clean Pt(111), reaction Hf(NMe2)4 → C8H23HfN4* + H* (by C-H scission; Hf(NMe2)4 = tetrakis(dimethylamido)hafnium) at a full inhibitor layer of pyridine (bound by pyridine → C5H4N* + ½ H2; 4.2 per nm²), less one molecule per cell,, lateral cell area: 1.67 nm² by r2SCAN+rVV10 → q_Bader of the reacting Pt atom at the transition state 0.00 e, q_Bader of the reacting C atom at the transition state 0.43 e, q_Bader of the reacting H atom at the transition state 0.03 e